Computed values

At the G0W0@ωB97X-D3(BJ)//ωB97X-D3(BJ) level, gaseous Ru(NMe2)2 (name: bis(dimethylamido)ruthenium) (remark: not checked against measurements) shows a binding energy of occupied level 13, counted from the highest, with levels of like energy grouped of 13.6 eV, a binding energy of occupied level 14, counted from the highest, with levels of like energy grouped of 14.9 eV, a binding energy of occupied level 15, counted from the highest, with levels of like energy grouped of 15.2 eV, a binding energy of occupied level 16, counted from the highest, with levels of like energy grouped of 15.5 eV, a binding energy of occupied level 17, counted from the highest, with levels of like energy grouped of 19.7 eV and a binding energy of occupied level 18, counted from the highest, with levels of like energy grouped of 22.6 eV.
According to G0W0@ωB97X-D3(BJ)//ωB97X-D3(BJ), gaseous MnO3 (name: manganese trioxide) (remark: not checked against measurements) has a binding energy of occupied level 13, counted from the highest, with levels of like energy grouped of 30.5 eV.